DFT results

otherwise clean Si(001)-2×1, with one Ge atom just under the site, reaction GeH3* → GeH2* + H* (decomposition of an adsorbed fragment; the group's H moves to a surface Si atom that is two bonds from its site) at the two atoms of one dimer (Si-GeH3 and Si-H), 2.36 nm² cell | r2SCAN+rVV10 | R(H-Si) in the transition-state geometry, new bond: 1.56 Å | R(Ge-H) in the transition-state geometry, bond broken: 2.13 Å | lower bound on ν‡ (imaginary mode, absolute value): 238 1/cm